Simulation summary

GaN, Li substitutional on Ga paired with a F substitutional on N, charge +1, spin 1/2, about Cs symmetry, nucleus: F with 1 Li at 2.07 Å and 3 Ga at 2.13 to 2.26 Å, part of the defect, 3.42 Å from the atom with the most spin by DD-PBE0 on HSE06 geometries -> ¹⁹F isotropic hfc constant -3.72 MHz, axial component b of the fluorine-19 hyperfine interaction (A∥ = a_iso + 2b) 3.56 MHz, Voronoi atomic spin population ρ 0.001 electrons
HfSiO4 (I41/amd), F on O's site next to F on O's site, charge +1, spin 1/2, about C2 symmetry, nucleus: F with 1 Si at 1.79 Å and 2 Hf at 2.22 to 2.35 Å, part of the defect, 1.79 Å from the atom with the most spin, mean of 2 alike by DD-PBE0 on HSE06 geometries (remark: this charge is never the stable one) -> ¹⁹F isotropic hfc constant 932 MHz, axial component b of the fluorine-19 hyperfine interaction (A∥ = a_iso + 2b) 150 MHz, Voronoi atomic spin population ρ 0.110 electrons
cubic Y₂O₃ (Ia3̄, #206), Zr substitutional on Y paired with a F substitutional on O, charge +1, spin 1/2, on the Y site with 6 O at a mean 2.28 Å, about C1 symmetry, nucleus: F with 3 Y at 2.29 to 2.42 Å, part of the defect, 2.81 Å from the atom with the most spin by HSE06 (remark: in a test radical the isotropic part was over 25% off the all-electron value) -> ¹⁹F isotropic hfc constant 141 MHz, axial component b of the fluorine-19 hyperfine interaction (A∥ = a_iso + 2b) 12.4 MHz
β-Ga2O3 (C2/m), F on O's site next to Zn on Ga's site, charge +1, spin 1/2, on the Ga site with 4 O at a mean 1.84 Å and the O site with 3 Ga at a mean 1.91 Å, about C1 symmetry, nucleus: F with 1 Zn at 2.02 Å and 2 Ga at 2.07 to 2.10 Å, part of the defect, 3.1 Å from the atom with the most spin by r2SCAN on HSE06 geometries (remark: in a test radical the isotropic part was over 25% off the all-electron value) -> ¹⁹F isotropic hfc constant -5.38 MHz, axial component b of the fluorine-19 hyperfine interaction (A∥ = a_iso + 2b) 3.06 MHz
corundum (Al₂O₃), F substitutional on O paired with a C substitutional on O, charge 0, spin 1/2, about C1 symmetry, nucleus: F with 2 Al at 1.84 to 1.90 Å, part of the defect, 2.71 Å from the atom with the most spin by PBEsol on HSE06 geometries (remark: in a test radical the isotropic part was over 25% off the all-electron value) -> ¹⁹F isotropic hfc constant -8.30 MHz, axial component b of the fluorine-19 hyperfine interaction (A∥ = a_iso + 2b) 4.65 MHz
InGaZnO4 (P2/m), Li on Zn's site next to interstitial F, Ga and Zn ordered in rows, charge -1, spin 1/2, about C1 symmetry, nucleus: F with 1 Li at 1.80 Å, 1 Ga at 1.87 Å and 1 Zn at 2.13 Å, part of the defect, 2.19 Å from the atom with the most spin by HSE06 (remark: in a test radical the isotropic part was over 25% off the all-electron value) -> ¹⁹F isotropic hfc constant 120 MHz, axial component b of the fluorine-19 hyperfine interaction (A∥ = a_iso + 2b) 131 MHz
monoclinic ZrO2 (P21/c), Ti on Zr's site next to interstitial F, charge -2, spin 1/2, about C1 symmetry, nucleus: F with 3 Zr at 2.21 to 2.38 Å and 5 O at 2.30 to 2.53 Å, part of the defect, 3.26 Å from the atom with the most spin by DD-PBE0 on HSE06 geometries -> ¹⁹F isotropic hfc constant 0.07 MHz, axial component b of the fluorine-19 hyperfine interaction (A∥ = a_iso + 2b) 3.18 MHz, Voronoi atomic spin population ρ 0.003 electrons
Si₂N₂O (Cmc2₁, #36), O-on-N antisite defect paired with a F substitutional on O, charge +1, spin 1/2, about C1 symmetry, nucleus: F with 1 Si at 1.66 Å, part of the defect, 2.15 Å from the atom with the most spin by PBEsol on HSE06 geometries (remark: this charge is never the stable one; in a test radical the isotropic part was over 25% off the all-electron value) -> ¹⁹F isotropic hfc constant 927 MHz, axial component b of the fluorine-19 hyperfine interaction (A∥ = a_iso + 2b) 139 MHz
ZrSiO₄ (I4₁/amd, #141), La substitutional on Zr paired with a F substitutional on O, charge +1, spin 1/2, about C1 symmetry, nucleus: F with 1 Si at 1.65 Å, 1 La at 2.41 Å and 1 Zr at 2.48 Å, part of the defect, 5.44 Å from the atom with the most spin by HSE06 (remark: the defect's images may have set the spin's place; in a test radical the isotropic part was over 25% off the all-electron value) -> ¹⁹F isotropic hfc constant -0.10 MHz, axial component b of the fluorine-19 hyperfine interaction (A∥ = a_iso + 2b) 0.42 MHz